First-principles data

Formula  Space group  System  Theory  Remark  Result
Ce-doped tetragonal HfO2 (P42/nmc) with 12.5% of the cation sites substituted  -  coherent with the (001) plane of the polar phase at 0% biaxial strain, in its own most stable orientation, one SQS supercell (Hf28Ce4O64)  r2SCAN+rVV10  the tetragonal cell is distorted, and is tetragonal only on average  mean Bader net atomic charge on cerium 2.42 e
amorphous Ga-Zn-O with Ga:Zn = 1:2  -  Zn atom (bonded to 3 O and 1 H; to 4 O without the defect; 1.76 Å from the defect) at an O vacancy holding one H (charge +1; as H on metal; the missing O was bonded to 1 Ga and 2 Zn; nearest metals Ga at 1.7 Å, Zn at 1.9 Å, Zn at 3.3 Å, Zn at 3.3 Å and Ga at 3.3 Å)  HSE06 on r2SCAN geometries  such values missed their lab check; a learned potential made the glass  C_Q(⁶⁷Zn) 16.1 MHz
amorphous In-Ga oxide (In:Ga = 1:2)  -  O atom (neighbours Ga at 1.87 Å (which has 4 O), In at 2.11 Å (5 O), In at 2.19 Å (6 O); 2.53 Å from the defect) at an O vacancy (charge +2; the missing O was bonded to 3 Ga; nearest metals Ga at 1.9 Å, Ga at 2.2 Å, Ga at 2.6 Å, In at 2.8 Å and Ga at 3.1 Å)  LAK ΔSCF on r2SCAN geometries  not checked against measurements; a learned potential made the glass; includes a lasting rearrangement of the glass; without the cell's charged background, about 0.2 eV higher per unit of positive charge  ΔBE(O 1s) relative to the O mean in the defect-free film 0.30 eV
Rh  Fm-3m  randomly placed Sn atoms on Rh sites, 12.0 per 100 lattice sites  LDA on PBEsol geometries  -  DOS at E_F 1.2 states/(eV atom)
amorphous Ga-Zn-O with Ga:Zn = 1:1  -  O atom (neighbours Ga at 1.99 Å (which has 5 O), Zn at 2.00 Å (6 O), Zn at 2.04 Å (4 O), Ga at 2.05 Å (5 O)), sample 4, generated by quenching, no defect introduced, smeared by 1 eV, energy axis anchored to the peak position measured for ZnO  r2SCAN with half a core hole  such values missed their lab check; a learned potential made the glass  oxygen K-edge XAS onset (0.25 Mb cross-section threshold) 532.03 eV; spectral centroid E_c of the oxygen K-edge absorption in the range 528 to 548 eV 539.28 eV; energy of the 1st of 2 peaks in the oxygen K-edge X-ray absorption spectrum 533.9 eV; energy position of oxygen K-edge XANES peak 2 of 2 540.6 eV
bare Ir(111)  -  ordered monolayer of the thiol C11H25NS (R-SH → RS* + ½ H2, R = 11-aminoundecyl), 5.24 molecules per nm², 1 per cell  r2SCAN+rVV10 on rev-vdW-DF2 geometries  this kind of calculation missed its lab check; such changes were mostly too negative  coating-induced work function change -2.67 eV
TiO2 (anatase, 16 f.u.) with Sc on 1 of the Ti sites and 1 Li in interstitial positions  -  most stable arrangement identified, unstressed, Pmm2 (No. 25), ideal anatase frame with a ≤ b  PBEsol on r2SCAN+rVV10 geometries  this method missed its lab check  electronic dielectric constant along a 6.64; ε_∞ (E ∥ b) 6.59; optical permittivity ε_∞ along c 6.05
monoclinic ZrO2  -  vacancy on O's site, CN = 3 O site, neutral, 1e20 defects per cm³  r2SCAN + T-matrix and Boltzmann transport  this method missed its lab check; the change in the bonds probably reaches beyond the atoms calculated; the host's anharmonic force constants fit less well than usual; a lower structure may have been missed; this charge state may not be the stable one  average rate of phonon scattering by defects at 1.5 THz 1.4 ns⁻¹; average rate of phonon scattering by defects at 2 THz 4.9 ns⁻¹; average rate of phonon scattering by defects at 3 THz 57 ns⁻¹; average rate of phonon scattering by defects at 4 THz 58 ns⁻¹; average rate of phonon scattering by defects at 6 THz 62 ns⁻¹; average rate of phonon scattering by defects at 8 THz 73 ns⁻¹
Pt(CH2CHCH2)2 + HBr → PtH(CH2CHCH2)2Br (gas phase, oxidative addition)  -  -  transition-state theory with Eckart tunneling on r2SCAN-D4//ωB97X-D3(BJ)  the same calculation in ωB97M-V missed its lab check on rates; may be far slower at low pressure  log10 k at 100 °C (high-pressure limit, k in cm³ molecule⁻¹ s⁻¹) -17.8; log10 k at 200 °C (high-pressure limit, k in cm³ molecule⁻¹ s⁻¹) -16.8; log10 k at 300 °C (high-pressure limit, k in cm³ molecule⁻¹ s⁻¹) -16.1; log10 k at 400 °C (high-pressure limit, k in cm³ molecule⁻¹ s⁻¹) -15.6
a-InGaZnO (In:Ga:Zn = 2:2:1)  -  O atom (neighbours Ga at 1.83 Å (which has 4 O), Ga at 1.84 Å (4 O), In at 2.27 Å (6 O)), sample 8, generated by quenching, no defect introduced, smeared by 1 eV, energy axis anchored to the peak position measured for ZnO  LAK with a full core hole on r2SCAN geometries  not checked against measurements; a learned potential made the glass  O K-edge absorption intensity at the top of peak 1 of 4 (as a cross section) 0.78 Mb; X-ray absorption cross-section σ at the 2nd of 4 O K-edge peaks 0.87 Mb; O K-edge XANES intensity at the top of peak 3 of 4 (as a cross section) 0.81 Mb; O K-edge absorption cross section at the 4th of 4 peaks 0.43 Mb
amorphous In-Ga-O with In:Ga = 1:1  -  In atom (bonded to 6 O at 2.05 to 2.43 Å) (the higher in coupling of 2 such), pristine, quenched model 7  HSE06 on r2SCAN geometries  such values missed their lab check, which had only other elements; a learned potential made the glass  quadrupole coupling constant C_Q of ¹¹⁵In -213 MHz
low-cristobalite SiO2(101) carrying 4.9 single (Q³) SiOH groups per 100 Å²  -  reaction O-BCl(OH)* + H2O → O-B(OH)2* + HCl (co-reactant's ligand exchange; following O-H* + BCl3 → O-BCl2* + HCl and then O-BCl2* + H2O → O-BCl(OH)* + HCl; the grafted B is bonded to one O of the surface), A_cell = 1.63 nm²  r2SCAN+rVV10  -  calculated electronic gap of the thin slab model with its surface states prior to the reaction step 6.58 eV; calculated thin-slab band gap including surface states at the transition state 5.26 eV; calculated electronic gap of the thin slab model with its surface states following the reaction and release of any volatile product 6.68 eV
amorphous In-Ga-O with In:Ga = 2:1  -  Ga atom (bonded to 4 O at 1.83 to 1.86 Å), pristine, quenched model 7  r²SCAN  such values missed their lab check; a learned potential made the glass  C_Q (e²qQ/h) of ⁷¹Ga -20.1 MHz; quadrupolar asymmetry parameter η_Q 0.66
Co(CO)4* → Co(CO)3* + CO* on Co/Si-terminated CoSi(100) with 13.7 Si/nm² preadsorbed  -  slab cell with a surface area of 1.17 nm²  optB88-vdW//rev-vdW-DF2  the same calculation in rev-vdW-DF2 missed its lab check on clean surfaces' barriers; the saddle has no imaginary mode on a rigid slab; the surface itself rearranges  transition-state energy relative to the gas-phase reactant -2.03 eV
beta-Si3N4  #176  Pt interstitial (Pt_i), neutral defects, 1 × 10²⁰ cm⁻³, directionally averaged  HSE06 (partly with r2SCAN force constants) + T-matrix and Boltzmann transport  the same calculation in r2SCAN missed its lab check; may not be converged in the phonon mesh; the change in the bonds probably reaches beyond the atoms calculated; this method makes the pure crystal's conductivity far too high  LTC at room temperature with the defect modelled as massless and altering only the interatomic force constants 137 W/(m K)
bare rutile TiO2(110)  -  ordered monolayer of the thiol C11H22S (R-SH → RS* + H*, R = undec-10-enyl, H* on a surface anion), 5.23 molecules per nm², 2 per cell  BEEF-vdW on rev-vdW-DF2 geometries  this kind of calculation missed its lab check; sensitive to the slab's thickness; such changes were mostly too negative; not every molecule is bonded to the surface; protons moved, so the layer isn't quite the equation's product  change in work function after coating, taken as the vacuum-level step with band bending neglected -0.53 eV
cation-deficient rocksalt ZnO with 4.17% Ti and 4.17% compensating vacancies on the cation sublattice  -  fully relaxed, single Zn44Ti2O48 SQS  GGA-PBEsol  not checked against measurements  lattice parameter a 4.257 Å
gas-phase dissociation Co(CO)(NO)(PMe3)⁺ → Co(CO)(NO)⁺ + PMe3  -  -  ωB97M-V//ωB97X-D3(BJ)  not checked against measurements; spin-contaminated  0 K dissociation energy 2.41 eV
palladium interfacial diffusion at the coincidence-lattice interface of Cu(111) against Si3N4(0001) in its β phase  -  9:1 supercell match, relative rotation 0°, with the strain (-0.3% and -0.3%) applied to Si3N4  GGA-PBEsol  the same calculation in r2SCAN missed its lab check; an idealized interface; may depend on the cell's width  palladium interstitial or interstitialcy migration barrier in the [-101] direction 2.55 eV; palladium interstitial or interstitialcy migration barrier in the [1-21] direction 2.55 eV
amorphous In-Ga-O with In:Ga = 3:1  -  Ga atom (neighbours O at 1.86, 1.93, 1.94, 1.97 and 2.01 Å; nearest metal Ga at 3.13 Å), pristine, quenched model 5  r²SCAN  not checked against measurements; a learned potential made the glass  initial-state contribution to the Ga 1s binding energy shift from the average over Ga atoms in the defect-free film -0.35 eV
AlN(0001) surface with spectator H adatoms away from the reaction site  -  reaction AlCH3(g) + NH2* → NH(AlH(CH3))* (insertion in a surface bond) at a surface Al atom, 3/4 ML H, with an H-terminated Al neighbour, 1.00 nm² supercell  HSE06-D3(BJ)//r2SCAN+rVV10  not checked against measurements; a lower path may exist; the path was followed in a higher electronic state; the surface has already gained unpaired spins; the surface rearranged as it relaxed  activation energy from the adsorbed state 0.79 eV
bare, unpassivated (10-10) GaN  -  O atom (bonded to C, and to Ga of the surface) of intact adsorbed acetylacetone (enol), adsorbed at a surface density of 1.01 × 10¹⁴ per cm²  r2SCAN ΔSCF on r2SCAN+rVV10 geometries  its lab check passed, but had no case like this; at best metastable, as a reacted form is lower  BE(O 1s) relative to E_vac of the surface prior to adsorption (single-line experimental calibration) 536.75 eV
Si  -  defect pair of a B substitutional and the Mn interstitial (B_Si–Mn_i), μ_tot(q = +1) = 5 μB, μ_tot(q = 0) = 4 μB  HISS  such values missed their lab check  free-to-bound emission linewidth at 0 K (electron capture in charge state +1) 0.10 eV; full width at half maximum of the emission band at 0 K for hole capture at charge 0 0.13 eV
isolated Rh atom on bare Ge(100) with tilted surface dimers in p(2×2) order  -  including reactive configurations with the surface  rev-vdW-DF2  the same calculation in r2SCAN+rVV10 missed its lab check; an atom lies within the surface; it reacts with the surface, and a lower structure may well be missing  −E_ads, relative to the free atom (positive for stable adsorption) 6.53 eV